Computed values

When the Mg_Hf substitutional defect in the TiN(001)/m-HfO2(010)/TiN(001) heterostructure (3.2 angstrom from the electrode's outer atomic plane at interface no. 1, inside monoclinic HfO2, bonding partners 7 O, 9.4×10¹³ per square centimetre) is calculated with HSE06 (remark: one site in one model; a hybrid's energy for a metal is a doubtful reference; not checked against measurements), the formation energy at the electrode's Fermi level (against hcp Mg and hcp Hf) is 1.03 eV. When substitutional H on the O site in the Mo(110)/m-HfO2(010)/Mo(110) metal–insulator–metal stack (site coordinated to 2 Hf and 2 Mo, 1.8 Å from the electrode's surface plane at interface 1, 9.4×10¹³ cm⁻²) is calculated with HSE06 (remark: one site in one model; the defect moves or rebonds away from this site; not checked against measurements), the formation energy with E_F at the electrode Fermi level, relative to H2 and O2 molecules is 3.71 eV.